DFT results

formula	space group	method	result
SrRhAl3	P4/nmm, no. 129	r2SCAN	unscreened Drude plasma energy 3.11 eV; smallest eigenvalue of the unscreened plasma frequency tensor 2.38 eV; ħω of the lowest plasmon 14.19 eV; quasi-static Q_LSPR (−ε_1/ε_2) at 633 nm 0.07; total solar absorptance of an opaque surface 44 %; daylight transmission at 10 nm thickness 24 %
FeCuAl2	Fm-3m	r2SCAN	unscreened Drude plasma energy 4.85 eV; ħω of the lowest plasmon 17.84 eV; quasi-static Q_LSPR (−ε_1/ε_2) at 633 nm 0.18; total solar absorptance of an opaque surface 41 %; daylight transmission at 10 nm thickness 23 %; average interband contribution to Im(ε) in the 800–2500 nm range 29
La2Pd3PtIn2	P3m1, no. 156	r2SCAN	unscreened Drude plasma energy 4.45 eV; smallest eigenvalue of the unscreened plasma frequency tensor 3.02 eV; ħω of the lowest plasmon 11.55 eV; quasi-static Q_LSPR (−ε_1/ε_2) at 633 nm 0.54; total solar absorptance of an opaque surface 39 %; daylight transmission at 10 nm thickness 48 %
Zr2Sb	C2/m, no. 12	r2SCAN	unscreened Drude plasma energy 3.73 eV; smallest eigenvalue of the unscreened plasma frequency tensor 2.25 eV; ħω of the lowest plasmon 17.01 eV; total solar absorptance of an opaque surface 45 %; daylight transmission at 10 nm thickness 23 %; spectral extent of optical hyperbolicity 0.00 eV
Cu4Zn3Al	I4/mmm, no. 139	r2SCAN	unscreened Drude plasma energy 8.81 eV; smallest eigenvalue of the unscreened plasma frequency tensor 8.58 eV; ħω of the lowest plasmon 14.23 eV; quasi-static Q_LSPR (−ε_1/ε_2) at 633 nm 1.4; total solar absorptance of an opaque surface 23 %; daylight transmission at 10 nm thickness 40 %
V3W	Immm, no. 71	r2SCAN	unscreened Drude plasma energy 6.55 eV; smallest eigenvalue of the unscreened plasma frequency tensor 5.68 eV; ħω of the lowest plasmon 12.08 eV; total solar absorptance of an opaque surface 36 %; daylight transmission at 10 nm thickness 18 %; spectral extent of optical hyperbolicity 0.00 eV
L12 MgAg3	Pm-3m	r2SCAN	unscreened Drude plasma energy 8.88 eV; ħω of the lowest plasmon 7.27 eV; quasi-static Q_LSPR (−ε_1/ε_2) at 633 nm 10; total solar absorptance of an opaque surface 13 %; daylight transmission at 10 nm thickness 62 %; average interband contribution to Im(ε) in the 800–2500 nm range 2.4
Ca2PtIn6	P-3m1, no. 164	r2SCAN	unscreened Drude plasma energy 4.91 eV; smallest eigenvalue of the unscreened plasma frequency tensor 4.70 eV; ħω of the lowest plasmon 11.39 eV; quasi-static Q_LSPR (−ε_1/ε_2) at 633 nm 0.87; total solar absorptance of an opaque surface 30 %; daylight transmission at 10 nm thickness 30 %
Ca3Pd8Cu	R3m, no. 160	r2SCAN	unscreened Drude plasma energy 3.53 eV; smallest eigenvalue of the unscreened plasma frequency tensor 3.22 eV; ħω of the lowest plasmon 9.14 eV; quasi-static Q_LSPR (−ε_1/ε_2) at 633 nm 0.48; total solar absorptance of an opaque surface 37 %; daylight transmission at 10 nm thickness 32 %
YPt3Cu2	P6/mmm	r2SCAN	unscreened Drude plasma energy 4.46 eV; smallest eigenvalue of the unscreened plasma frequency tensor 4.12 eV; quasi-static Q_LSPR (−ε_1/ε_2) at 633 nm 0.19; total solar absorptance of an opaque surface 37 %; daylight transmission at 10 nm thickness 20 %; spectral extent of optical hyperbolicity 0.00 eV
Mg6Ag5Ge	P2/m, no. 10	r2SCAN	unscreened Drude plasma energy 5.98 eV; smallest eigenvalue of the unscreened plasma frequency tensor 5.48 eV; ħω of the lowest plasmon 9.18 eV; quasi-static Q_LSPR (−ε_1/ε_2) at 633 nm 1.0; total solar absorptance of an opaque surface 21 %; daylight transmission at 10 nm thickness 21 %
Ca2Ir2InAl3	Cm, no. 8	r2SCAN	unscreened Drude plasma energy 4.49 eV; smallest eigenvalue of the unscreened plasma frequency tensor 2.47 eV; ħω of the lowest plasmon 13.87 eV; quasi-static Q_LSPR (−ε_1/ε_2) at 633 nm 0.73; total solar absorptance of an opaque surface 41 %; daylight transmission at 10 nm thickness 42 %
TiPt12Zn3	P4/mmm, no. 123	r2SCAN	unscreened Drude plasma energy 4.65 eV; smallest eigenvalue of the unscreened plasma frequency tensor 3.74 eV; quasi-static Q_LSPR (−ε_1/ε_2) at 633 nm 0.16; total solar absorptance of an opaque surface 34 %; daylight transmission at 10 nm thickness 13 %; spectral extent of optical hyperbolicity 0.00 eV
V2MoRh	Cmcm, no. 63	r2SCAN	unscreened Drude plasma energy 4.24 eV; smallest eigenvalue of the unscreened plasma frequency tensor 4.10 eV; ħω of the lowest plasmon 10.93 eV; quasi-static Q_LSPR (−ε_1/ε_2) at 633 nm 0.06; total solar absorptance of an opaque surface 34 %; daylight transmission at 10 nm thickness 11 %
CoSi4	P3_121, no. 152	r2SCAN	unscreened Drude plasma energy 2.30 eV; smallest eigenvalue of the unscreened plasma frequency tensor 2.22 eV; ħω of the lowest plasmon 20.52 eV; total solar absorptance of an opaque surface 45 %; daylight transmission at 10 nm thickness 13 %; spectral extent of optical hyperbolicity 0.00 eV
BaGaAl	C2, no. 5	r2SCAN	unscreened Drude plasma energy 3.10 eV; smallest eigenvalue of the unscreened plasma frequency tensor 2.59 eV; ħω of the lowest plasmon 10.37 eV; total solar absorptance of an opaque surface 51 %; daylight transmission at 10 nm thickness 24 %; spectral extent of optical hyperbolicity 0.00 eV
Zr3IrPd2	Cmmm, no. 65	r2SCAN	unscreened Drude plasma energy 4.52 eV; smallest eigenvalue of the unscreened plasma frequency tensor 3.31 eV; ħω of the lowest plasmon 12.33 eV; quasi-static Q_LSPR (−ε_1/ε_2) at 633 nm 0.52; total solar absorptance of an opaque surface 37 %; daylight transmission at 10 nm thickness 36 %
CaIn5Ga	P4/mmm, no. 123	r2SCAN	unscreened Drude plasma energy 6.49 eV; smallest eigenvalue of the unscreened plasma frequency tensor 6.26 eV; ħω of the lowest plasmon 11.44 eV; quasi-static Q_LSPR (−ε_1/ε_2) at 633 nm 0.89; total solar absorptance of an opaque surface 22 %; daylight transmission at 10 nm thickness 18 %
MnFe6P4	P-6m2, no. 187	r2SCAN	unscreened Drude plasma energy 3.08 eV; smallest eigenvalue of the unscreened plasma frequency tensor 2.63 eV; ħω of the lowest plasmon 22.17 eV; total solar absorptance of an opaque surface 44 %; daylight transmission at 10 nm thickness 23 %; spectral extent of optical hyperbolicity 0.00 eV
TiCo4Al	F-43m	r2SCAN	unscreened Drude plasma energy 3.29 eV; ħω of the lowest plasmon 16.61 eV; quasi-static Q_LSPR (−ε_1/ε_2) at 633 nm 0.26; total solar absorptance of an opaque surface 36 %; daylight transmission at 10 nm thickness 20 %; average interband contribution to Im(ε) in the 800–2500 nm range 58
TaW3	Cmmm	r2SCAN	unscreened Drude plasma energy 6.57 eV; smallest eigenvalue of the unscreened plasma frequency tensor 6.20 eV; quasi-static Q_LSPR (−ε_1/ε_2) at 633 nm 0.12; total solar absorptance of an opaque surface 37 %; daylight transmission at 10 nm thickness 20 %; spectral extent of optical hyperbolicity 0.00 eV
CuP	Cmcm	r2SCAN	unscreened Drude plasma energy 6.13 eV; smallest eigenvalue of the unscreened plasma frequency tensor 5.47 eV; ħω of the lowest plasmon 18.05 eV; total solar absorptance of an opaque surface 44 %; daylight transmission at 10 nm thickness 41 %; spectral extent of optical hyperbolicity 0.00 eV
Zr2IrPt3Si4	P-4m2	r2SCAN	unscreened Drude plasma energy 2.53 eV; smallest eigenvalue of the unscreened plasma frequency tensor 1.90 eV; ħω of the lowest plasmon 20.67 eV; total solar absorptance of an opaque surface 49 %; daylight transmission at 10 nm thickness 18 %; spectral extent of optical hyperbolicity 0.00 eV
Ag2CuGeSe4	I-4, no. 82	r2SCAN	unscreened Drude plasma energy 2.38 eV; smallest eigenvalue of the unscreened plasma frequency tensor 2.30 eV; ħω of the lowest plasmon 15.49 eV; total solar absorptance of an opaque surface 71 %; daylight transmission at 10 nm thickness 64 %; spectral extent of optical hyperbolicity 0.00 eV
MoIr	P4/mmm, no. 123	r2SCAN	unscreened Drude plasma energy 7.57 eV; smallest eigenvalue of the unscreened plasma frequency tensor 7.06 eV; ħω of the lowest plasmon 13.33 eV; total solar absorptance of an opaque surface 33 %; daylight transmission at 10 nm thickness 11 %; spectral extent of optical hyperbolicity 0.00 eV
BaCaIr2Si2	P4mm	r2SCAN+rVV10	unscreened Drude plasma energy 2.89 eV; ħω of the lowest plasmon 11.85 eV; total solar absorptance of an opaque surface 55 %; daylight transmission at 10 nm thickness 37 %; spectral extent of optical hyperbolicity 0.00 eV; average interband contribution to Im(ε) in the 800–2500 nm range 18
Cu2AgAu8	Cmmm, no. 65	r2SCAN	unscreened Drude plasma energy 6.62 eV; smallest eigenvalue of the unscreened plasma frequency tensor 6.45 eV; quasi-static Q_LSPR (−ε_1/ε_2) at 633 nm 1.6; total solar absorptance of an opaque surface 24 %; daylight transmission at 10 nm thickness 43 %; spectral extent of optical hyperbolicity 0.00 eV
Fe3Co3Si2	Pmmm	r2SCAN	unscreened Drude plasma energy 4.19 eV; smallest eigenvalue of the unscreened plasma frequency tensor 4.07 eV; ħω of the lowest plasmon 19.77 eV; total solar absorptance of an opaque surface 44 %; daylight transmission at 10 nm thickness 19 %; spectral extent of optical hyperbolicity 0.00 eV
NiIrPt2	Cmmm, no. 65	r2SCAN	unscreened Drude plasma energy 7.50 eV; smallest eigenvalue of the unscreened plasma frequency tensor 6.90 eV; quasi-static Q_LSPR (−ε_1/ε_2) at 633 nm 0.85; total solar absorptance of an opaque surface 23 %; daylight transmission at 10 nm thickness 16 %; spectral extent of optical hyperbolicity 0.00 eV
HfTi2AuN	P4/mmm, no. 123	r2SCAN	unscreened Drude plasma energy 2.87 eV; smallest eigenvalue of the unscreened plasma frequency tensor 2.26 eV; ħω of the lowest plasmon 13.82 eV; total solar absorptance of an opaque surface 47 %; daylight transmission at 10 nm thickness 24 %; spectral extent of optical hyperbolicity 0.00 eV
ScHf3Te8	R-3m, no. 166	r2SCAN+rVV10	unscreened Drude plasma energy 2.57 eV; smallest eigenvalue of the unscreened plasma frequency tensor 1.73 eV; ħω of the lowest plasmon 16.98 eV; quasi-static Q_LSPR (−ε_1/ε_2) at 633 nm 0.04; total solar absorptance of an opaque surface 61 %; daylight transmission at 10 nm thickness 48 %
MoMn4Ir	F-43m, no. 216	r2SCAN	unscreened Drude plasma energy 2.84 eV; ħω of the lowest plasmon 10.87 eV; quasi-static Q_LSPR (−ε_1/ε_2) at 633 nm 0.02; total solar absorptance of an opaque surface 36 %; daylight transmission at 10 nm thickness 12 %; average interband contribution to Im(ε) in the 800–2500 nm range 56